freestanding (011)-oriented ZrO<sub>2</sub> thin film 8 cation layers thick, cut from the ferroelectric orthorhombic Pca2_1 phase, polar axis [001], 3 added O (peroxo) per side per 38 Å² cell
functional: r2SCAN+rVV10
remark: not checked against measurements
cation sublattice layer spacing L1–L2 (L1 at the positive face of the polarization P): 1.666 angstrom
cation sublattice layer spacing L2–L3 (L1 at the positive face of the polarization P): 1.888 angstrom
cation sublattice layer spacing L3–L4 (L1 at the positive face of the polarization P): 1.772 angstrom
cation sublattice layer spacing L4–L5 (L1 at the positive face of the polarization P): 1.840 angstrom
cation sublattice layer spacing L5–L6 (L1 at the positive face of the polarization P): 1.765 angstrom
cation sublattice layer spacing L6–L7 (L1 at the positive face of the polarization P): 1.939 angstrom

vacuum-separated HfO<sub>2</sub> (100) slab containing 6 cation planes and constructed from the cubic structure (space group Fm-3m), symmetry-restricted, without adsorbates
functional: r2SCAN+rVV10
remark: not checked against measurements; keeps its phase only while its symmetry is held
cation layer 1–2 spacing (surface layer = 1, avg. of both sides): 2.447 angstrom
cation layer 2–3 spacing (surface layer = 1, avg. of both sides): 2.543 angstrom
cation layer 3–4 spacing (surface layer = 1, avg. of both sides): 2.511 angstrom

a free-standing (100) film of 6 cation layers cut from polar orthorhombic (Pca21) Hf0.5Zr0.5O2, polar axis c, Hf and Zr in alternate planes, with 1 × (O replaced by NH) on each face per 26 Å² cell
functional: r2SCAN+rVV10
remark: not checked against measurements
cation sublattice layer spacing L1–L2 (L1 at the positive face of the polarization P): 2.623 angstrom
cation sublattice layer spacing L2–L3 (L1 at the positive face of the polarization P): 2.644 angstrom
cation sublattice layer spacing L3–L4 (L1 at the positive face of the polarization P): 2.640 angstrom
cation sublattice layer spacing L4–L5 (L1 at the positive face of the polarization P): 2.644 angstrom
cation sublattice layer spacing L5–L6 (L1 at the positive face of the polarization P): 2.637 angstrom